First-principles data

[PET-OMat-S (machine-learned potential)] Tl2AsBi in #122, +2.4% biaxial strain in (110), no Poisson relaxation: energy relative to the unstrained cell = 9.452 meV/atom, mean in-plane stress, positive in tension = 1.625 GPa
[DFT-r2SCAN] β-Bi2O3, -0.5% biaxial strain parallel to (001): energy relative to the unstrained cell = 0.406 meV/atom, mean in-plane stress, positive in tension = -0.437 GPa
[MACE-MPA-0 (machine-learned potential)] anti-La2O3-type Mg3N2, -1.5% biaxial strain parallel to (11-20): energy relative to the unstrained cell = 3.434 meV/atom, mean in-plane stress, positive in tension = -3.213 GPa
[DFT-r2SCAN] Be2Cd3Se4Te in #160, +1% uniaxial deformation along [0001]: energy relative to the unstrained cell = 0.747 meV/atom, uniaxial stress, positive in tension = 0.953 GPa
[MACE-MPA-0 (machine-learned potential)] yttrium scandium gallium nitride Y6ScGaN8 in #10, +3% biaxial strain in (001), no Poisson relaxation: energy relative to the unstrained cell = 28.06 meV/atom, mean in-plane stress, positive in tension = 10.07 GPa
[r2SCAN+D3(BJ)] WMo2S2Te4 in P3m1, +2% uniaxial strain along [11-20]: energy relative to the unstrained cell = 4.114 meV/atom, uniaxial stress, positive in tension = 2.826 GPa
[DFT-PBEsol] Y3GaO6 in Cmc21, +2.4% uniaxial strain along [100], other dimensions held: energy relative to the unstrained cell = 5.607 meV/atom, uniaxial stress, positive in tension = 5.996 GPa
[MEAM (force field)] Ti5Ni3 in P4/mmm, +1.2% biaxial strain in the (001) plane: energy relative to the unstrained cell = 1.733 meV/atom, mean in-plane stress, positive in tension = 1.619 GPa
[MACE-MPA-0 (machine-learned potential)] RuMo3CN in #44, -0.5% uniaxial deformation along [100]: energy relative to the unstrained cell = 0.285 meV/atom, uniaxial stress, positive in tension = -1.450 GPa
[rSCAN] L12 SnPd3, +3% biaxial strain parallel to (111): energy relative to the unstrained cell = 21.93 meV/atom, mean in-plane stress, positive in tension = 6.790 GPa
[PET-OMat-S+D3(BJ) (machine-learned potential)] C10F8 in P21/c, +0.8% uniaxial strain along [010]: energy relative to the unstrained cell = -0.001 meV/atom, uniaxial stress, positive in tension = -0.017 GPa
[SevenNet-l3i5+D3(BJ) (machine-learned potential)] RhTeCl in C2/m, +1.2% shear strain between [001] and [010]: energy relative to the unstrained cell = 0.301 meV/atom, shear stress = 0.357 GPa
[DFT-PBEsol] Ba2SiO4 in #11, -2.4% biaxial strain parallel to (100): energy relative to the unstrained cell = 5.965 meV/atom, mean in-plane stress, positive in tension = -2.192 GPa
[GFN1-xTB (tight binding)] SnGe in C2/m, -1.6% biaxial strain in the (001) plane: energy relative to the unstrained cell = 4.176 meV/atom, mean in-plane stress, positive in tension = -1.531 GPa
[PET-OMat-S (machine-learned potential)] CsCoS2 in Immm, -2.25% biaxial strain in the (100) plane (remark: doubtful: it relaxed to a cell whose proportions differ from the given one's by over 8%): energy relative to the unstrained cell = 3.765 meV/atom, mean in-plane stress, positive in tension = -0.909 GPa
[DFT-r2SCAN] 87R-SiC, uniaxial [1-100] strain of +1.5%, laterally clamped: energy relative to the unstrained cell = 3.714 meV/atom, uniaxial stress, positive in tension = 7.604 GPa
[vdW-DF2] In5Ga2PSb6 in R3m, -1% biaxial strain in the (0001) plane: energy relative to the unstrained cell = 1.625 meV/atom, mean in-plane stress, positive in tension = -0.704 GPa
[DFT-PBEsol] ordered Cd0.25Hg0.75Te in #121, +1% biaxial strain parallel to (100): energy relative to the unstrained cell = 0.739 meV/atom, mean in-plane stress, positive in tension = 0.358 GPa
[MACE-MPA-0 (machine-learned potential)] cobalt nickel selenide CoNi2Se4 in #12, -0.5% biaxial strain parallel to (010): energy relative to the unstrained cell = 0.343 meV/atom, mean in-plane stress, positive in tension = -0.664 GPa
[DFT-r2SCAN] tetragonal zircon VBiO4 in #141, +2.25% uniaxial deformation along [001]: energy relative to the unstrained cell = 4.520 meV/atom, uniaxial stress, positive in tension = 4.499 GPa
[SevenNet-l3i5 (machine-learned potential)] 9R-RuBaO3, uniaxial [1-100] strain of +1.5%, laterally clamped: energy relative to the unstrained cell = 1.588 meV/atom, uniaxial stress, positive in tension = 2.332 GPa
[DFT-r2SCAN] hafnium zirconium titanium selenide HfZrTi2Se8, 2D sheet, +0.5% in-plane uniaxial strain perpendicular to the shortest lattice vector: energy relative to the unstrained cell = 0.169 meV/atom, uniaxial stress, positive in tension = 0.355 N/m
[MACE-MPA-0 (machine-learned potential)] titanium tantalum antimonide Ti5TaSb2 in #115, uniaxial [001] strain of +2%, laterally clamped: energy relative to the unstrained cell = 5.301 meV/atom, uniaxial stress, positive in tension = 4.697 GPa
[PET-MAD-S 1.6 (machine-learned potential)] Ni3N in P6322, -3% uniaxial strain along [11-20], other dimensions held: energy relative to the unstrained cell = 8.708 meV/atom, uniaxial stress, positive in tension = -9.998 GPa